Compound & Symmetry & Method & Splitting between the top valence band and the next same-spin band [eV] \\
\hline
BaFO4Ru & P-1 & r2SCAN & 0.00 \\
Ba6Sn2P & P21/c & r2SCAN & 0.00 \\
Br8Cu3Rb2 & P-1 & r2SCAN+rVV10 & 0.05 \\
F6Mn3S2Si & C2 & r2SCAN+U & 0.01 \\
AgFO4Tc & P-1 & r2SCAN+rVV10 & 0.05 \\
I3Nb & C2/c & r2SCAN+rVV10 & 0.00 \\
K2NpI2Cl4 & C2/m & r2SCAN+rVV10 & 0.00 \\
SnSb3(PO4)4 & Pm & r2SCAN & 0.27 \\